Task: estimate the DFT (r2SCAN) result for the (11-20) facet of SrPdSb [P63/mmc, No. 194] (4.5 Å film).
Answer: work function Φ 4.0 eV